{"compound": "Be3Cd2STe4", "space_group": "#8", "method": "HSE06", "mean distance from Be to its nearest neighbour [Å]": 2.290, "mean distance from Cd to its nearest neighbour [Å]": 2.676}